vaterite-type GdBO3 in C2/c, #15 | r²SCAN and HSE06 | static dielectric constant: 12
Gd2S3-type Y2O3 in Pnma, #62 | r²SCAN | static dielectric constant: 25; vs experiment: Y2O3 (Ia-3): static permittivity 15 (gate dielectric)
Cu2B2SeS3 in C2 | r²SCAN | static dielectric constant: 9
ErAgW2O8 in C2/m, #12 | r²SCAN | static dielectric constant: 15
Cs2Mn(SO4)F3 in P2_1/c, #14 | r²SCAN+U and HSE06 | static dielectric constant: 6
BaLaCrO4 in I4mm, #107 | r²SCAN+U and HSE06 | static dielectric constant: 24
SrGeO3 in P-1, #2 | r²SCAN | static dielectric constant: 9; vs experiment: SrGeO3 (perovskite, Pm-3m): static permittivity 100 (approximate, powder compact, capacitance at 100 kHz, decompressed high-pressure phase, far-IR reflectivity and capacitance)
Ba2MgTeO6 in Fm-3m | r²SCAN | static dielectric constant: 14